First-principles data

rMS-RPBEl run on ZrTi2Ir2RhIn3 (Amm2) (remark: doubtful: it includes the strain energy of another functional's geometry) finished: energy of mixing ΔE_mix (reference states: Zr3Ir2RhIn3 and Ti3Ir2RhIn3, both in space group P-62m) = 12.52 meV per atom